Computed values

* otherwise H-covered Si(001)-2×1, reaction SiH4(g) → SiH3* + H* (dissociative adsorption) at neighbouring atoms of two dimers in one row (bare Si and bare Si), 2.36 nm² cell: r2SCAN+rVV10 formed Si-Si bond length in the final state (FS) 2.34 Å, r(H-Si), bond formed, in the product geometry 1.49 Å